Compound; Symmetry; Case; Theory; Local magnetic moment on Mn [μ_B]; Relaxation volume ΔV_rel [Å3]; Minimum Mn-C distance [angstrom]
V2AlC; P63/mmc; Mn on V's site; r2SCAN meta-GGA; 2.74; 0.1; 2.03